Si2Cl6(a) → SiCl2SiCl3(a) + Cl(a) on Si-terminated Mo3Si(110) predosed to a coverage of 5.9 Br atoms/nm², supercell area of 1.35 nm² by harmonic transition-state theory on optB88-vdW//rev-vdW-DF2 (remark: the same calculation in rev-vdW-DF2 missed its lab check on clean surfaces' barriers; DFT didn't follow the whole path; may be too fast, as any rise to the separated fragments isn't counted) -> log10 of the forward rate constant in s⁻¹ at 200 °C -1.0, log10 of the forward rate constant in s⁻¹ at 300 °C 1.3, log10 of the forward rate constant in s⁻¹ at 400 °C 2.9, log10 γ (reaction probability per gas-phase collision with the surface, no blocking by the layer, 300 °C) -11.1
4H-carborundum, complex of a carbon antisite on the silicon site and a vanadium atom occupying a silicon lattice site, 4H polytype, charge +1, Cs symmetry, local vibrational mode: the 3rd highest of 6 found about its light atoms, in a phonon gap by r²SCAN (remark: its lab check passed, but had no case like this; the defect has a further local mode, which wasn't calculated) -> harmonic vibrational frequency shift on substituting ¹³C for the defect's ¹²C -2.8 cm⁻¹, ¹²C→¹³C isotope shift of the harmonic frequency for one C atom 1.68 Å from the defect's C -4.8 cm⁻¹
extra Pb atom in organosilicate glass (SiCOH), CH2 bridge fraction 25%, charge state 0, ground-state site in each structural model, averaged over models by r²SCAN (remark: the glass is a bond-switching model) -> q_Bader(Pb) 0.90 e, net spin magnetization 0.0 μ_B
In2O3:Ge (Ia-3, [Ge] = 4.8×10²⁰ cm⁻³, 1.56% of In sites), periodic array of neutral dopants, site beside 6 O, at the undoped r2SCAN lattice, a competing form, moved to the site beside 6 O, site symmetry 2 by r²SCAN (remark: not checked against measurements) -> energy relative to the preferred form with site symmetry -3 0.22 eV, average first-shell distance around germanium 1.979 angstrom, d_min(Ge–NN) 1.916 angstrom, maximum nearest-neighbor (NN) distance d_max of Ge 2.068 angstrom, displacement Δr of Ge relative to the host lattice site 0.00 angstrom
zinc-blende InP (F-43m), P on In's site next to Si on In's site, charge +1 by r²SCAN -> net Bader charge of one phosphorus atom located 4.4 Å from the centre of the defect -1.04 e, net Bader charge of one indium atom located 4.6 Å from the centre of the defect 0.82 e, mean Bader charge on 2 In atoms at 5.4 Å from the defect centre 0.82 e, mean Bader charge on 2 In atoms at 5.5 Å from the defect centre 0.83 e
amorphous indium gallium zinc oxide with an atomic ratio of In:Ga:Zn = 2:3:1, O atom (bonded to 1 In and 2 Ga; to 2 In and 2 Ga without the defect; 3.76 Å from the defect) at an O vacancy (charge +2; the missing O was bonded to 1 In and 2 Ga; nearest metals In at 2.0 Å, Ga at 2.3 Å, Ga at 2.5 Å, Ga at 3.5 Å and Ga at 3.7 Å) by HSE06 on r²SCAN geometries (remark: such values missed their lab check; a learned potential made the glass; includes a lasting rearrangement of the glass) -> ¹⁷O C_Q 4.49 MHz
aminated monoclinic HfO2(001), with 3.8 bridging NH2 and 3.8 bridging OH per nm², then modified (NH2 replaced by Cl: 0.9 per nm²), recoil ejection of HfCl from the surface, 17.14 eV of recoil energy imparted along the outward normal to the entire HfCl moiety, attached via 5 Hf–O bonds with its Hf lying 2.54 Å beneath the topmost atom, 1.06 nm² simulation cell, 0 K, single run by r²SCAN molecular dynamics (remark: may be off, as the trajectory didn't conserve energy well) -> PE gain (t = 13.3 fs) 1.32 eV, PE gain (t = 26.8 fs) 3.02 eV, PE gain (t = 43.3 fs) 4.83 eV, PE gain (t = 58.3 fs) 6.42 eV, PE gain (t = 77.8 fs) 8.00 eV, PE gain (t = 97.3 fs) 9.44 eV
ordered Mg0.75Cd0.25Te (P-43m), silicon atom occupying a cadmium lattice site (SiCd), chemically ordered alloy by HSE (remark: spin-orbit coupling matters here, and is left out; the host's gap may be too narrow) -> transition level ε(2+/+) measured from the VBM 1.20 eV, transition level ε(2+/+) measured down from the CBM 1.56 eV, transition level ε(+/0) measured from the VBM 1.44 eV, transition level ε(+/0) measured down from the CBM 1.31 eV
the gas-phase dissociative electron attachment e⁻ + MoO2(NH2)(iPr-amd) → MoO2(NH2)⁻ + iPr-amd, iPr-amd: N,N'-diisopropylacetamidinato by B2GP-PLYP-D3(BJ)//ωB97X-D3(BJ) (remark: not checked against measurements) -> E_th (thermochemical, 0 K) 2.66 eV
aluminum (111) (clean starting surface, added hydrogen coverage 4.8 nm⁻²), recoil ejection of AlH from the surface, collective outward surface-normal kick of AlH, 3 Al-Al and 2 Al-H substrate bonds, Al 1.49 Å below the highest atom, 0.83 nm² cell, 0 K by r²SCAN (remark: this method missed its lab check on differences between elements' cohesive energies) -> energy required to fully detach neutral AlH without re-optimisation of either fragment 3.84 eV
bare Ti(0001) surface, ordered monolayer of the carboxylic acid C13H26O2 (R-COOH → RCOO* + ½ H2, R = dodecyl), 4.49 molecules/nm², 1 per cell by optB88-vdW on rev-vdW-DF2 geometries (remark: not checked against measurements; r2SCAN+rVV10's magnetism here may be an artefact; a carboxylate has bent over, and binds through its carbon too; without spin, though the layer may be magnetic) -> reaction energy per molecule relative to the uncoated surface and gas-phase molecules (negative = favorable) -6.35 eV
RhAl (Pm-3m), V migration by the vacancy mechanism, on Rh's site, paired with a vacancy of Rh by PBEsol on r²SCAN geometries (remark: not checked against measurements) -> solute–vacancy binding enthalpy at 0 K (positive when the pair is bound) 0.07 eV
vanadium(III) nitride (P-6m2), tin diffusion by exchange with a vacancy, N-site substitutional–vacancy pair, vacancy also on the N site by r²SCAN (remark: not checked against measurements; a structure wasn't relaxed in its final electronic state) -> solute–vacancy binding enthalpy at 0 K (positive when the pair is bound) 0.86 eV
the reaction Hf(cyclo[CCHCHCHCH])(CH3)2(Cp)* → Hf(CH3)2(Cp)* + cyclo[CCHCHCHCH]* on Si-terminated HfSi(210) (axes b < c < a) by harmonic transition-state theory on RPBE//rev-vdW-DF2 (remark: an adsorbate's ring lies on the surface, and has nearly left its metal) -> log10 of the forward rate constant in s⁻¹ at 200 °C 7.2, log10 of the forward rate constant in s⁻¹ at 300 °C 8.3, log10 of the forward rate constant in s⁻¹ at 400 °C 9.1
rearranged form of amorphous Si3N4 with NH2 and NH, one impact of a neutral 5 eV H atom, incident along the normal, aimed at a point 0.1 Å from the highest Si atom, on a line that passes 0.60 Å from H 0.7 Å above the top and 0.66 Å from N at the top, slab at 0 K by r²SCAN molecular dynamics (remark: one trajectory, not a mean; a learned potential made the glass) -> max. H depth relative to the highest host atom (positive below, negative above) 0.42 angstrom, nearest approach of the impinging particle to any hydrogen atom 0.82 angstrom, nearest approach of the impinging particle to any nitrogen atom 0.89 angstrom, nearest approach of the impinging particle to any silicon atom 1.69 angstrom, maximum Si recoil energy in the slab 0.11 eV, maximum N recoil energy in the slab 0.56 eV
carbon (Fd-3m), complex of a beryllium substitutional and an oxygen substitutional (BeC–OC), charge -1, spin 1/2, about Cs symmetry, nucleus: C with 4 C at 1.48 to 1.55 Å, 1.48 Å from the atom with the most spin, mean of 2 alike by r²SCAN on HSE06 geometries (remark: in a test radical the isotropic part was over 25% off the all-electron value) -> isotropic HFCC for ¹³C -29.2 MHz, anisotropic ¹³C HFC A_aniso (A∥ = A_iso + 2A_aniso) 1.01 MHz